C2H5 adsorbed on Ru(0001) precovered with 1.9 (MeCp) per nm², 1.59 nm² cell / optB88-vdW//rev-vdW-DF2 (remark: the same calculation in rev-vdW-DF2 missed its lab check on clean surfaces; the clean surface's cell may differ in width) / change in adsorption energy from the clean surface (positive if weaker): 0.16 eV
HCOO adsorbed on the (111) surface of Rh precovered with 2.5 Me-amd per nm², 1.57 nm² cell, Me-amd: N,N'-dimethylacetamidinate / optB88-vdW//rev-vdW-DF2 (remark: the same calculation in rev-vdW-DF2 missed its lab check on clean surfaces; the clean surface's cell may differ in width) / change in adsorption energy from the clean surface (positive if weaker): -0.16 eV
Mo(PhEt)2 adsorbed on Mo(110) precovered with 4.6 H per nm², 1.75 nm² cell, PhEt: ethylbenzene / rev-vdW-DF2 (remark: this method missed its lab check on clean surfaces) / change in adsorption energy from the clean surface (positive if weaker): 0.09 eV
HCOO on Ir(211) in the presence of preadsorbed acac (1.6 ligands/nm²), 1.82 nm² cell, acac: acetylacetonate / rev-vdW-DF2 (remark: this method missed its lab check on clean surfaces; the layer rearranges into a lower form than its reference; the search may have missed a lower arrangement of the layer; the clean surface's cell may differ in width) / change in adsorption energy from the clean surface (positive if weaker): 0.04 eV
Cu(acac)2 adsorbed on Al-terminated θ-CuAl2(001) precovered with 10.9 O per nm², 1.83 nm² cell, acac: acetylacetonate / optB88-vdW//rev-vdW-DF2 (remark: the same calculation in rev-vdW-DF2 missed its lab check on clean surfaces; the surface itself rearranges; the layer rearranges into a lower form than its reference; an adsorbed state may be short-lived; it may split as it lands; the layer has a lower arrangement that the search missed; the clean surface was searched harder than the layer; it binds differently on the clean surface) / change in adsorption energy from the clean surface (positive if weaker): 0.27 eV